DFT results

crystal  system  method  remark  result
uncharged aqueous species [Si(C₆H₅O₂)(OH)₃]  tetrahedral, singlet, ligand bound by 1 phenolic O, protonated at phenolic O; ligand, in any protonation state: catecholate  B3LYP-D4/C-PCM with no outer waters  -  bond length from Si to the ligand's phenolic O 1.644 Å; shortest bond length from Si to hydroxide 1.628 Å; longest bond length from Si to hydroxide 1.636 Å
Pt in place of one Ti atom 4.2 Å below the Al-terminated γ-TiAl(110) surface  indices of the four-atom cell  rev-vdW-DF2  -  height of Pt above the clean surface's top atoms -4.06 Å; displacement of Pt from the lattice site 0.10 Å; distance from Pt to the nearest Al 2.75 Å; distance from Pt to the nearest Ti 2.78 Å; Bader charge of Pt -2.51 e; largest displacement of a host atom 0.11 Å
OH-terminated α-cristobalite SiO₂(101), 4.9 single SiOH/nm²  reaction O-SiMe3* + H2O2 → O-SiMe2(OMe)* + H2O (oxidant's insertion; following O-H* + SiMe3(NMe2) → O-SiMe3* + HNMe2; the grafted Si is bonded to one O of the surface), 1.63 nm² surface cell  rev-vdW-DF2//r2SCAN+rVV10  not checked against measurements  activation barrier (from the adsorbed state) 1.13 eV; transition-state energy (relative to the separated reactants) 0.44 eV; reverse barrier (from the adsorbed products) 4.54 eV
aqueous-phase silicon–nitrogen bond hydrolysis assisted by H₃PO₄ in silicon nitride modeled as the Si(NH₂)₃-NH₂ cluster  plus 3 explicit H2O, etchant conc. 1 M, proceeding associatively  PBE0-D3(BJ)/SMD//B3LYP-D4  this method missed its lab check; in ωB97M-V/SMD it lies below a neighboring minimum, so is no barrier from that side  Gibbs energy of the third transition state relative to the separated reactants (2 H transfers, 25 °C) -29.1 kJ/mol